DFT results

We ran r2SCAN on a dilute Nb solute in B2 YRh in Pm-3m and found that its solution energy of Nb on the Rh site is 1.69 eV, its solution energy of Nb on the Rh site at saturation is 1.69 eV, its Nb_Rh defect relaxation volume ΔV_rel is 9.0 Å3 and its Nb–vacancy binding energy for Nb on the Rh site is -0.38 eV.